formula; symmetry; system; functional; result
BaRu2Sb2; I4/mmm; -; PBEsol; phonon-limited resistivity at 300 K 25.7 μΩ cm
Ge4SnSSe4; R3m; +0.75% uniaxial strain along [1-100]; PBEsol; calculated band gap 0.30 eV